First-principles data

At the r2SCAN level, a-Hf0.9P0.1O2.05 on 4H-SiC (remark: a learned potential made the glass) shows a volumetric mass density of the gate dielectric of 7.890 g/cm^3 and an insulator ε_∞ of 3.759.
According to r2SCAN, a-Ga0.8Ba0.2O1.4 on indium arsenide (remark: a learned potential made the glass; this method failed its lab check) has a volumetric mass density of the gate dielectric of 4.841 g/cm^3 and an insulator ε_∞ of 3.174.
At the r2SCAN level, a-Mg0.6Y0.4O1.03N0.11 on gallium nitride (remark: a learned potential made the glass) shows a volumetric mass density of the gate dielectric of 3.963 g/cm^3 and an insulator ε_∞ of 3.600.
At the r2SCAN level, a-Tm0.6Ga0.4O1.5 on InGaAs2 (remark: a learned potential made the glass; this method failed its lab check) shows a volumetric mass density of the gate dielectric of 7.658 g/cm^3 and an insulator ε_∞ of 3.618.
According to r2SCAN, a-Ge0.9Zr0.1O2 on ML tungsten diselenide (remark: a learned potential made the glass; this method failed its lab check) has a volumetric mass density of the gate dielectric of 3.614 g/cm^3 and an insulator ε_∞ of 2.650.
According to r2SCAN, a-Ge0.9Sc0.1O1.42N0.35 on 4H-SiC (remark: a learned potential made the glass) has a volumetric mass density of the gate dielectric of 3.925 g/cm^3 and an insulator ε_∞ of 3.097.
At the r2SCAN level, amorphous Ta0.9Al0.1O2.4 on Si (remark: a learned potential made the glass; this method failed its lab check) shows a volumetric mass density of the gate dielectric of 6.533 g/cm^3 and an insulator ε_∞ of 3.785.
At the r2SCAN level, a-Pr0.7Al0.3O1.5 on gallium nitride (remark: a learned potential made the glass) shows a volumetric mass density of the gate dielectric of 5.675 g/cm^3 and an insulator ε_∞ of 3.821.
According to r2SCAN, a-Ga0.9Zr0.1O1.55 on gallium nitride (remark: a learned potential made the glass) has a volumetric mass density of the gate dielectric of 5.057 g/cm^3 and an insulator ε_∞ of 3.526.
According to r2SCAN, a-BeO on ML molybdenum disulfide (remark: a learned potential made the glass; this method failed its lab check) has a volumetric mass density of the gate dielectric of 2.383 g/cm^3 and an insulator ε_∞ of 2.650.
According to r2SCAN, a-Zn0.8Ta0.2O1.3 on ML tungsten disulfide (remark: a learned potential made the glass; this method failed its lab check) has a volumetric mass density of the gate dielectric of 6.205 g/cm^3 and an insulator ε_∞ of 3.961.
At the r2SCAN level, a-Si0.8Sc0.2O1.9 on 4H-SiC (remark: a learned potential made the glass) shows a volumetric mass density of the gate dielectric of 2.397 g/cm^3 and an insulator ε_∞ of 2.375.
According to r2SCAN, a-NdO0.91N0.39 on 4H-SiC (remark: a learned potential made the glass) has a volumetric mass density of the gate dielectric of 6.301 g/cm^3 and an insulator ε_∞ of 5.046.
According to r2SCAN, amorphous Ga0.6Hf0.4O1.24N0.31 on GaN (remark: a learned potential made the glass) has a volumetric mass density of the gate dielectric of 6.877 g/cm^3 and an insulator ε_∞ of 4.051.
At the r2SCAN level, a-B2O3 on ML tungsten disulfide (remark: a learned potential made the glass; this method failed its lab check) shows a volumetric mass density of the gate dielectric of 1.553 g/cm^3 and an insulator ε_∞ of 1.930.
According to r2SCAN, amorphous Be0.7La0.3O1.15 on 4H-SiC (remark: a learned potential made the glass) has a volumetric mass density of the gate dielectric of 4.522 g/cm^3 and an insulator ε_∞ of 3.423.
According to r2SCAN, a-Ga0.8Ba0.2O1.4 on 4H-SiC (remark: a learned potential made the glass) has a volumetric mass density of the gate dielectric of 4.841 g/cm^3 and an insulator ε_∞ of 3.174.
According to r2SCAN, a-Ta0.9Y0.1O2.4 on ML tungsten disulfide (remark: a learned potential made the glass; this method failed its lab check) has a volumetric mass density of the gate dielectric of 6.739 g/cm^3 and an insulator ε_∞ of 3.886.
At the r2SCAN level, a-LuPO4 on 4H-SiC (remark: a learned potential made the glass) shows a volumetric mass density of the gate dielectric of 5.239 g/cm^3 and an insulator ε_∞ of 2.665.
According to r2SCAN, a-Zr0.6La0.4O1.8 on Ga2AsSb (remark: a learned potential made the glass; this method failed its lab check) has a volumetric mass density of the gate dielectric of 5.689 g/cm^3 and an insulator ε_∞ of 4.387.
According to r2SCAN, amorphous P0.7Mg0.3O2.05 on Si (remark: a learned potential made the glass; this method failed its lab check) has a volumetric mass density of the gate dielectric of 2.057 g/cm^3 and an insulator ε_∞ of 2.020.
According to r2SCAN, a-Si0.9Sr0.1O1.9 on gallium nitride (remark: a learned potential made the glass) has a volumetric mass density of the gate dielectric of 2.480 g/cm^3 and an insulator ε_∞ of 2.225.
According to r2SCAN, a-Si0.7Hf0.3O2 on indium antimonide (remark: a learned potential made the glass; this method failed its lab check) has a volumetric mass density of the gate dielectric of 3.711 g/cm^3 and an insulator ε_∞ of 2.463.
At the r2SCAN level, amorphous Zr0.7Nb0.3O1.31N0.56 on GaN (remark: a learned potential made the glass) shows a volumetric mass density of the gate dielectric of 5.331 g/cm^3 and an insulator ε_∞ of 5.913.